First-principles data

AlBN$_{2}$ (No. 115)
functional: HSE
calculated largest spacing between adjacent energy levels near the Fermi level: 3.931 eV
calculated highest occupied to lowest unoccupied eigenvalue gap: 3.931 eV

Li2SnF6 (P42/mnm), neutral H interstitial, 36-atom cell
functional: BLYP
calculated largest spacing between adjacent energy levels near the Fermi level: 3.767 eV
calculated highest occupied to lowest unoccupied eigenvalue gap: 0.000 eV

2H-molybdenum disulfide, Zn replacing Mo (Zn$_\text{Mo}$), 1 in 18
functional: r²SCAN+rVV10
calculated largest spacing between adjacent energy levels near the Fermi level: 0.261 eV
calculated highest occupied to lowest unoccupied eigenvalue gap: 0.000 eV

IrTe$_{6}$Br$_{3}$ (No. 167), Co replacing Ir (Co$_\text{Ir}$), 1 in 4
functional: HSE
calculated largest spacing between adjacent energy levels near the Fermi level: 1.650 eV
calculated highest occupied to lowest unoccupied eigenvalue gap: 1.650 eV

Al$_{5}$As$_{3}$Sb$_{2}$ (No. 8), Si replacing As (Si$_\text{As}$) (site 1 of 2), 1 in 15
functional: GGA-PBEsol
calculated largest spacing between adjacent energy levels near the Fermi level: 0.621 eV
calculated highest occupied to lowest unoccupied eigenvalue gap: 0.000 eV

SrH$_{4}$O$_{2}$Cl$_{2}$ (No. 15), Br replacing Cl (Br$_\text{Cl}$), 1 in 8
functional: r²SCAN
calculated largest spacing between adjacent energy levels near the Fermi level: 5.749 eV
calculated highest occupied to lowest unoccupied eigenvalue gap: 5.749 eV

CaGe$_{3}$S$_{4}$ (No. 6), neutral vacant S site (Va$_\text{S}$) (site 4 of 4), 32-atom cell
functional: LDA
calculated largest spacing between adjacent energy levels near the Fermi level: 0.395 eV
calculated highest occupied to lowest unoccupied eigenvalue gap: 0.395 eV

Li2MnTeO6 (R3), V substituting for Te, 1 in 4
functional: r²SCAN
calculated largest spacing between adjacent energy levels near the Fermi level: 1.474 eV
calculated highest occupied to lowest unoccupied eigenvalue gap: 0.000 eV